Q: What does transition-state theory on r2SCAN+rVV10 give for RuO4 adsorbed on a full inhibitor layer of 1,2,4-triazole (bound by triazole → C2H3N3*; 3.8 per nm²) on bare Ru(0001) surface (surface cell area 1.57 nm², p = 10 Pa) (remark: not checked against measurements; with estimated vibrations)?
A: The log10 of the equilibrium fractional coverage by the intact molecule at 250 °C, ignoring reactions is 0.0.

Q: What does harmonic transition-state theory on optB88-vdW//rev-vdW-DF2 give for SiH2I(a) → SiHI(a) + H(a) on the Mo(110) facet (remark: the same calculation in rev-vdW-DF2 missed its lab check on barriers)?
A: The log₁₀ of the forward rate constant k_f (s⁻¹) at 200 °C is 12.5, the log₁₀ of the forward rate constant k_f (s⁻¹) at 300 °C is 12.7, the log₁₀ of the forward rate constant k_f (s⁻¹) at 400 °C is 12.8 and the log10 k_b (s⁻¹ per site, unit coverages) at 300 °C is 8.1.

Q: What does HSE06 give for an N-Al2Ga dangling bond near the polar Al0.25Ga0.75N/Si3N4 interfaces (0.8 Å into the Al0.25Ga0.75N from interface 2, the N face, (000-1), of Al0.25Ga0.75N against Si3N4, total charge 0, reaction: N-H + H′2 → N-H′ + HH′) (remark: one path at one site in one model; an end point may not be fully relaxed; the path dips below its end; not checked against measurements)?
A: The reaction energy, ΔE is 0.00 eV.

Q: What does r2SCAN+rVV10 give for the reaction Cl* + H* → HCl(g) (recombinative desorption) with one atom from each of two neighbouring top atoms that aren't dimerised (SiH-Cl and SiH-H) on otherwise H-terminated 1 ML Si on Ge(001)-(2×1) (surface supercell of 2.56 nm²)?
A: The R(Cl-H) in the transition-state geometry, new bond is 1.91 Å, the d(Si–H) at the TS (bond cleaved) is 1.72 Å, the d(Si–Cl) at the TS (bond cleaved) is 3.17 Å and the minimum possible magnitude of the imaginary frequency at the saddle point is 600 cm⁻¹.

Task: estimate the transition-state theory on rev-vdW-DF2//r2SCAN+rVV10 result for the reaction O-H* + Si2Cl6 → O-Si(SiCl3)Cl2* + HCl (first ligand exchange; SiCl3 = trichlorosilyl) on amorphous InGaZnO4 surface with an OH density of 6.9 nm⁻² (surface supercell of 1.16 nm²) (remark: r2SCAN+rVV10 missed its lab check on barriers; a barrierless path may exist; a more strongly bound state lies off this path; one patch of a glass that a learned potential made; the products lie above the transition state).
Answer: log10 of the rate constant in s⁻¹ from the adsorbed state at 100 °C 9.3, log10 of the rate constant in s⁻¹ from the adsorbed state at 200 °C 10.0, log10 of the rate constant in s⁻¹ from the adsorbed state at 300 °C 10.5 and log10 of the rate constant in s⁻¹ from the adsorbed state at 400 °C 10.8

Q: What does r2SCAN give for Nb at a substitutional site in c-Si (lowest formation energy configuration for each q)?
A: The (−1/0) CTL above the VBM is 0.37 eV, the pressure derivative of the (0/-1) level position above the valence-band maximum is -4 meV/GPa and the pressure coefficient of E_C − ε(0/-1) is -14 meV/GPa.
When Si (Fd-3m) is measured, the defect level below the conduction band is 0.28 eV (for Nb, acceptor, Nb implanted, junction space-charge techniques).

Q: What does ωB97M-V/SMD//B3LYP-D4 give for the aqueous cleavage of the Si-O bond of Si(OH)-O at a corner of the cage Si4O6, whose other corners bear H (a cluster model of SiO2) by acid hydrolysis with H3O⁺ (3 additional explicit H₂O, etchant at 1 mol L⁻¹, associative reaction path) (remark: this method missed its lab check; probably too high, as the hydronium must stay beside the bond)?
A: The electronic energy of the entrance-channel complex relative to the separated-reactant asymptote is -36.1 kJ/mol, the E_el(TS1, Si-O formation) − E_el(separated reactants) is -3.8 kJ/mol, the electronic energy change on forming the intermediate adduct from the isolated reactants is -9.6 kJ/mol, the ΔE‡_elec (separated reactants → TS2, Si–O bond rupture, 2 × H transfer) is 7.3 kJ/mol and the electronic energy of the exit-channel complex relative to the separated-reactant asymptote is -84.9 kJ/mol.

Task: estimate the r2SCAN+rVV10 result for polar Pca2₁ Hf0.5Zr0.5O2 with cation-site fractions of 12.5% Gd and 12.5% Nb (stress-free, one Hf12Zr12Gd4Nb4O64 SQS, monodomain, 1 = long axis, 3 = polarization direction with fluorite as the nonpolar reference).
Answer: e33 (clamped-ion) 0.65 C/m2, ionic contribution to the piezoelectric coefficient e33 -2.70 C/m2 and clamped-ion C33 425 GPa